We ran r2SCAN+rVV10 on an unsupported (0001) nanosheet of 2 cation layers taken from the wurtzite polymorph of ZnO (P6_3mc) (OH⁻/H⁺ adsorbed on the positive/negative polar surface, 2 of each per 2×2 supercell of area 36 Å²) (remark: not checked against measurements) and found that its surface excess stress parallel to the cell edge of length 6.46 Å (positive values indicate tension) is 0.95 N/m, its transverse surface stress (90° to the 6.46 Å cell axis, tensile > 0) is 0.83 N/m and its absolute value of the shear surface stress τxy with x parallel to the 6.46 Å lattice vector is 0.01 N/m.